Calculated properties

Calculations on CuScTe2 (P3m1) with r2SCAN+rVV10 yield a density ρ of 5.91 g/cm3 and a cohesive energy (E_coh) of 4.23 eV atom⁻¹.
With r2SCAN+U, we obtain for Cs2HgMnF6 (Fm-3m) a magnetization M of 0.0 Bohr magnetons per atom.